{"formula": "orthorhombic NaMgVO₄", "sg": "No. 63", "xc": "rev-vdW-DF2", "hole effective mass (harmonic mean over directions) [m₀]": 2.721}
{"formula": "In5GaAs2P4", "sg": "P1", "case": "-2% uniaxial strain along [010]", "xc": "GGA-PBEsol", "hole effective mass (harmonic mean over directions) [m₀]": 0.091, "energy relative to the unstrained structure [meV atom⁻¹]": 2.842, "uniaxial stress σ (positive in tension) [GPa]": -1.761}